At the r²SCAN level, Cl substituting for Si at the (112)[1-10] symmetric tilt grain boundary in C11b MoSi2 (one solute atom per 0.82 nm²) (remark: not checked against measurements) shows a ΔE_seg for the lowest-energy segregation site, bulk MoSi2 substitutional reference (negative = attractive) of -1.31 eV.

According to r²SCAN, As substituting for Si at the coincidence interface of tetragonal MoSi2(110) with β-Si3N4(0001) (one solute atom per 0.53 nm², matched at 3:1 surface cells, rotated by 29.9°, Si3N4 strained by 3.1% and 2.8%) (remark: not checked against measurements; an idealized interface, with no sites tried inside the Si3N4) has a ΔE_seg for the lowest-energy segregation site, bulk MoSi2 substitutional reference (negative = attractive) of -0.98 eV.